| formula | space group | system | functional | result |
|---|---|---|---|---|
| TaSn4Se10 | P-3m1 | Nb substituting for Sn (site 2 of 2), 1 in 12 | r²SCAN+D3(BJ) | density of states N(E) averaged over approximately E$_F$ ± 0.4 eV 0.212 states/eV per atom |
| PbVO3 | P4mm | N substituting for O (1-fold site), 4.17% N | r²SCAN | density of states N(E) averaged over approximately E$_F$ ± 0.4 eV 0.101 states/eV per atom; spin polarization near the Fermi level 85.89 %; total spin moment m$_s$ of the cell 7 μ_B; maximum site-projected spin moment 1.004 μ_B |
| CoPtNi$_6$ | P-6m2 | neutral Co-on-Ni antisite (site 1 of 2), 24 atoms/cell | GGA-PBEsol | density of states N(E) averaged over approximately E$_F$ ± 0.4 eV 1.433 states/eV per atom; spin polarization near the Fermi level -66.62 %; total spin moment m$_s$ of the cell 19.38 μ_B; maximum site-projected spin moment 1.891 μ_B |
| δ-Pd$_2$Al$_3$ | - | Tl-for-Al substitution (11-fold site), 1-in-27 replacement | HSE | density of states N(E) averaged over approximately E$_F$ ± 0.4 eV 0.208 states/eV per atom |
| Ti$_3$Nb$_3$Ge$_4$ | C2 | Al-for-Ge substitution (site 1 of 3), 1-in-12 replacement | r²SCAN+SOC | density of states N(E) averaged over approximately E$_F$ ± 0.4 eV 0.431 states/eV per atom |
| Ba$_2$AgZn$_4$Ge$_3$ | P-4m2 | In-for-Ag substitution, 1-in-4 replacement | optB88-vdW | density of states N(E) averaged over approximately E$_F$ ± 0.4 eV 0.322 states/eV per atom |
| Sc$_4$Ge$_2$Sb | I-42d | - | r²SCAN+SOC | density of states N(E) averaged over approximately E$_F$ ± 0.4 eV 0.736 states/eV per atom |
| Ti$_4$NbGa$_3$ | I4/mcm | - | r²SCAN+D3(BJ)-ATM | density of states N(E) averaged over approximately E$_F$ ± 0.4 eV 0.734 states/eV per atom; spin polarization near the Fermi level -5.82 %; maximum site-projected spin moment 0.594 μ_B |